Q: What does MACE-MPA-0 (machine-learned potential) give for Al₄InPAs₄ (space group R3m)?
A: The elastic constant C44 is 26.62 GPa, the Poisson's ratio (Hill average) is 0.318, the Vickers hardness (empirical estimate) is 4.762 GPa, the longitudinal speed of sound in a polycrystal is 5.539 km/s, the transverse speed of sound in a polycrystal is 2.860 km/s and the elastic Debye temperature is 331.3 K.

Task: estimate the r2SCAN result for TiScN₂ (space group P4/mmm).
Answer: density 4.820 g/cm³, mean distance to the nearest neighbour 2.179 Å, lattice constant a 3.091 Å, lattice constant c 4.359 Å and mean distance from the Ti site to its 6 nearest neighbours 2.183 Å

Q: What does PBEsol give for Na2LiSbTe4 (space group I-4) (remark: doubtful: the gap is so narrow that the bands may be inverted)?
A: The electron effective mass is 1.52 m_e.

Q: What does LDA give for Fe₂UP₂ (space group P4/nmm)?
A: The formation energy is -0.9 eV/atom.

Task: estimate the vdW-DF3-opt1 result for Pd2Cu2Ag3 (space group Cm) (+3% biaxial strain in the (010) plane).
Answer: density of states within about 0.2 eV of the Fermi level 0.307 states/eV per atom

Q: What does B3PW91 give for cristobalite-like germanium diselenide (space group I4̄2d)?
A: The volume is 29 Å³/atom.

Task: estimate the SevenNet-l3i5 (machine-learned potential) result for CuNi₅ (space group P4/mmm).
Answer: volume 11 Å³/atom

Q: What does DD-PBE0 give for BiSc₂SbSe₆ (space group Cm) (+4.5% shear strain between [001] and [010])?
A: The calculated smallest direct gap is 1.373 eV.

Task: estimate the HSE06 result for Al₄Ga₂LuP₇ (space group Imm2).
Answer: calculated smallest direct gap 1.984 eV

Q: What does r2SCAN give for Cu₃BaO₄ (space group Pm3̄n)?
A: The reflectance at 589 nm is 25.20 %, the refractive index at 589 nm is 1.919, the extinction coefficient at 589 nm is 1.320, the refractive index at 193 nm is 1.438 and the extinction coefficient at 193 nm is 0.939.

Q: What does SevenNet-l3i5+D3(BJ) (machine-learned potential) give for SnCd₄SiO₈ (space group P2/m)?
A: The formation energy is -1.5 eV/atom.

Q: What does rev-vdW-DF2 give for Ti₂HfTe₆ (space group P3̄1m) (+1.2% biaxial strain in the (0001) plane)?
A: The volume is 28 Å³/atom.